Computed values

compound & system & method & remark & result \\
\hline
amorphous In-Ga-Zn-O (In:Ga:Zn = 3:1:2) & Zn atom (bonded to 5 O at 1.91 to 2.31 Å), quenched structure 1, no defects & LAK on r²SCAN geometries & such values missed their lab check; a learned potential made the glass; the sign means little, as η is near 1 & electric quadrupole interaction constant C_Q(⁶⁷Zn) 15.7 MHz \\
amorphous In-Ga-Zn-O (In:Ga:Zn = 2:2:1) & O atom (bonded to 4 In; 3.34 Å from the defect) at interstitial H (charge -1; as H on metal; nearest metals Zn at 1.6 Å, In at 2.1 Å, Ga at 2.7 Å, In at 2.8 Å and In at 3.3 Å) & r2SCAN & not checked against measurements; a learned potential made the glass; usually not the lowest form at this charge; includes a lasting rearrangement of the glass; without the cell's charged background, about 0.2 eV higher per unit of positive charge; with the core hole its sign may differ & initial-state contribution to the O 1s binding energy shift from the average over O atoms in the defect-free film 0.14 eV; ΔEB(O 1s, initial state) with respect to the same site in the defect-free cell -0.10 eV \\